First-principles data

NbVN2 (space group P4/mmm) / DFT-PBE / electronic DOS in a window of about ±0.2 eV centered on the Fermi energy 0.714 states/eV per atom / ⟨v_F⟩ 4.596 10⁵ m/s / near-E_F spin polarization 26.89 % / maximum local spin moment 0.950 μB
YGaS2H2 (space group Pmm2) / DFT-PBEsol / formation energy -0.66 eV per atom
Sr2HfRuO6 (space group P4/mmm), +1.5% biaxial strain in the (110) plane / optB88-vdW / net spin moment 0.20 μB per atom
MgSnN2 (space group R3m) / DFT (r2SCAN) / cell length a 3.407 angstrom / unit-cell parameter c 16.78 angstrom / crystallographic density D_x 5.051 g/cc / average distance from each atom to its closest neighbor 2.047 angstrom
Fe2PtNi (space group P2/m), +1.5% uniaxial strain along [010] / DFT-PBE / maximum first-shell Ni–neighbour separation r_max 2.703 angstrom / mean lateral strain ε_lat -0.487 %
ScInGa2O6 (space group R3) / SevenNet-l3i5 (machine-learned potential) / average volume per atom 11.3 A^3/atom
ScSbI6 (space group R3) / PET-MAD-S 1.6+D3(BJ) (machine-learned potential) (remark: without LO-TO splitting) / highest-frequency Γ mode without LO–TO splitting 209 cm⁻¹
WSnS3Se (space group P3m1) / DFT-PBEsol / electronic DOS in a window of about ±0.2 eV centered on the Fermi energy 0.216 states/eV per atom